Calculated properties

At the PBEsol level, Sn substituting for Si (Sn_Si) in AuSiSr (space group P-6m2) (1 in 8) (remark: doubtful) shows an energy of substitution of -0.06 eV.
At the r²SCAN level, Zr substituting for Y (Zr_Y) (18-fold site) in Cu5Pd5Y2 (space group Pmmm) (1 in 4) shows an energy of substitution of 1.38 eV.
According to vdW-DF3-opt2, Tl substituting for Hg (Tl_Hg) in Cu2HgSe4Si (space group Pmn21) (1 in 4) (remark: doubtful: it includes the strain energy of another functional's geometry) has an energy of substitution of 0.19 eV.
At the vdW-DF2 level, Ir substituting for Co in Sc4CoAl3 (space group P4/mmm) (1 in 4) (remark: doubtful: it includes the strain energy of another functional's geometry) shows an energy of substitution of -1.49 eV.
According to BEEF-vdW, Si substituting for Ge (Si_Ge) in Ca3Ge2In3Ir (space group P31m) (1 in 6) has an energy of substitution of 0.40 eV.
According to PBEsol, Mg substituting for In in Hf2Nb2In (space group I4/mmm) (1 in 5) has an energy of substitution of 0.66 eV.
According to r²SCAN, Sb substituting for Si (Sb_Si) in NiSi (space group Pmmn) (1 in 16) has an energy of substitution of 2.34 eV.
According to HSE06, In substituting for Sn in Zr6IrSn2 (space group P-62m) (1 in 6) has an energy of substitution of 0.76 eV.
According to HSE06, Au substituting for Co in ScCoAl5 (space group P4/mmm) (1 in 4) has an energy of substitution of 0.30 eV.
At the TM level, Te substituting for As (Te_As) (site 5 of 5) in Al3As5In5P3 (space group Pm) (1 in 10) (remark: doubtful: it includes the strain energy of another functional's geometry) shows an energy of substitution of 0.98 eV.
At the PBEsol level, Ga substituting for Al (Ga_Al) in AlIn5 (space group Fmmm) (1 in 4) shows an energy of substitution of -0.21 eV.
According to LAK, I substituting for S (site 2 of 3) in Mg2Cd2S3Se (space group P3m1) (1 in 12) (remark: doubtful: it includes the strain energy of another functional's geometry) has an energy of substitution of 2.57 eV.
According to vdW-DF2, Sb substituting for Bi (Sb_Bi) in BiPd6Zr (space group P4/mmm) (1 in 4) (remark: doubtful: it includes the strain energy of another functional's geometry) has an energy of substitution of -0.29 eV.
According to vdW-DF-C09, Hf substituting for Ca (Hf_Ca) (8-fold site) in Ag5Ca4Mg (space group P4/mmm) (1 in 16) (remark: doubtful: it includes the strain energy of another functional's geometry) has an energy of substitution of 1.11 eV.
At the HSE06 level, Al substituting for As (Al_As) in AsSn2Te (space group R3m) (1 in 7) shows an energy of substitution of 0.70 eV.
At the optB88-vdW level, Hf substituting for Y (Hf_Y) (site 3 of 3) in AgMg4Y5 (space group P4/mmm) (1 in 20) (remark: doubtful: it includes the strain energy of another functional's geometry) shows an energy of substitution of 1.10 eV.
At the vdW-DF2 level, Be substituting for Fe (site 1 of 2) in Fe3O4 (space group Amm2) (1 in 18) (remark: doubtful: it includes the strain energy of another functional's geometry) shows an energy of substitution of -2.57 eV.
According to MS-PBEl, Re substituting for Cd (Re_Cd) in ilmenite CdO3Sn (1 in 8) (remark: doubtful: it includes the strain energy of another functional's geometry) has an energy of substitution of 3.79 eV.
According to PBEsol, Ce substituting for La (Ce_La) (next to 12 Al and 4 Ga) in ordered LaGa0.5Al3.5 (space group P4mm) (1 in 8) has an energy of substitution of 0.49 eV.
According to PET-OMat-S+D3(BJ) (machine-learned potential), Cu substituting for Cd (Cu_Cd) in BaCd2K2Te4 (space group P-1) (1 in 6) has an energy of substitution of 1.19 eV.
At the r²SCAN+SOC level, Hf substituting for Rh (Hf_Rh) in B2 InRh (1 in 16) (remark: doubtful: it includes the strain energy of another functional's geometry) shows an energy of substitution of 1.44 eV.
According to HSE06, Pd substituting for Ni (Pd_Ni) (next to 5 Co, 2 Fe and 5 Ni) in Co3Fe2Ni4 (space group C2/m) (1 in 16) (remark: doubtful: it includes the strain energy of another functional's geometry) has an energy of substitution of -0.11 eV.
According to r²SCAN, Mo substituting for Mg (Mo_Mg) in CaIrO3-type GeMgO3 (1 in 6) has an energy of substitution of 6.10 eV.
According to MACE-MPA-0 (machine-learned potential), Al substituting for Fe (Al_Fe) (site 2 of 2) in Fe6GaMn (space group P-6m2) (1 in 18) has an energy of substitution of -0.65 eV.